Within r²SCAN molecular dynamics, one impact of a neutral 5 eV Cl atom on bare W(110) slab (incident along the normal, on a line that passes 0.87 Å from W at the top and 0.84 Å from W 2.1 Å below the top, slab at 0 K) (remark: one trajectory, not a mean) is found to have a maximum depth d_max of Cl below the topmost host atom (negative above it) of -1.42 Å and a projectile–W d_min over the whole run of 1.76 Å.